Computed values

S2 Yb1 Zn1 (space group R3̄m), at 4 GPa by PBE (remark: 4f levels left out) => hole mass (harmonic mean over directions) 0.539 m_e
alpha-tungsten trioxide (space group P4/nmm), -0.5% biaxial strain in the (100) plane by PBE+SOC (remark: doubtful) => hole mass (harmonic mean over directions) 1.675 m_e
Ca1 Ge4 Hf1 Ru4 (space group C2/m), +1.2% shear strain between [001] and [010] by MACE-MPA-0 (machine-learned potential) => energy relative to the unstrained cell 0.675 meV/atom, shear stress 1.020 GPa
K1 O6 Sc1 Ti2 (space group I4̄2m) by PBE => hole mass (harmonic mean over directions) 1.095 m_e